r2SCAN+rVV10 predicts that Ge$_{5}$Se$_{7}$ (C2/m, #12) has a calculated band gap E$_{g}$ of 0.0 eV.